First-principles data

trigonal SrLaZn$_2$Si$_2$ [P$\bar{3}$m1], (0001) biaxial strain, ε = +2.25% by r2SCAN → volume 23.9 Å^3/atom
C16H11N3 [P-1], at 1 GPa by rVV10 → calculated bandgap 1.60 eV
Sr5N2Se2 [C2/m], at 8 GPa by MGGAC → directional harmonic mean hole mass ⟨1/m$_h$*⟩⁻¹ 1.021 m0
XeF2 [Fm-3m] by rVV10 → volume 20.4 Å^3/atom
hexagonal BaZn$_2$Si [P6$_3$/mmc] by PET-MAD-S 1.6 (machine-learned potential) → lowest zone-center optical phonon frequency (negative if imaginary) 63.40 cm^-1
monoclinic HfZr$_2$Pd$_4$As$_4$ [Pm] by PET-MAD-S 1.6 (machine-learned potential) → incompressibility 124 GPa
cubic Rh$_7$Cd [Fm$\bar{3}$m], using the Rh$_7$In cell parameters by v2-sregTM → mean density of states in a window of roughly ±0.2 eV centred on E$_F$ 1.199 states/eV per atom
trigonal SrMgPt$_2$Si$_2$ [P$\bar{3}$m1] by WC → calculated bandgap 0.00 eV